First-principles data

## Cu2AlCrO4 (P-3m1)
r²SCAN+U results
⟨q_Bader⟩(Cu): 0.58 e
⟨q_Bader⟩(Al): 2.58 e
⟨q_Bader⟩(Cr): 1.84 e
⟨q_Bader⟩(O): -1.40 e

## Ag5Au2Al (Pbam, No. 55)
r2SCAN results
⟨q_Bader⟩(Ag): 0.02 e
⟨q_Bader⟩(Au): -0.79 e
⟨q_Bader⟩(Al): 1.48 e

## CeZnAsO (P4/nmm, No. 129)
r2SCAN results
⟨q_Bader⟩(Ce): 2.00 e
⟨q_Bader⟩(Zn): 0.51 e
⟨q_Bader⟩(As): -1.18 e
⟨q_Bader⟩(O): -1.33 e

## BiNi2Te3 (P-3m1, No. 164)
r²SCAN+rVV10 results
⟨q_Bader⟩(Bi): 0.41 e
⟨q_Bader⟩(Ni): -0.03 e
⟨q_Bader⟩(Te): -0.12 e

## Mn5NiRh4 (P4/mmm, No. 123)
r2SCAN results
⟨q_Bader⟩(Mn): 0.77 e
⟨q_Bader⟩(Ni): -0.51 e
⟨q_Bader⟩(Rh): -0.83 e

## Ca2Mg5Zn2Al (P4/mbm)
r2SCAN results
⟨q_Bader⟩(Ca): 1.28 e
⟨q_Bader⟩(Mg): 0.85 e
⟨q_Bader⟩(Zn): -2.42 e
⟨q_Bader⟩(Al): -1.99 e

## Ba4RhNBr2 (P2/m, No. 10)
r²SCAN+rVV10 results
⟨q_Bader⟩(Ba): 1.26 e
⟨q_Bader⟩(Rh): -1.52 e
⟨q_Bader⟩(N): -1.84 e
⟨q_Bader⟩(Br): -0.83 e

## Rb2PdMoS4 (Fddd, No. 70)
r²SCAN+rVV10 results
⟨q_Bader⟩(Rb): 0.84 e
⟨q_Bader⟩(Pd): 0.07 e
⟨q_Bader⟩(Mo): 1.48 e
⟨q_Bader⟩(S): -0.80 e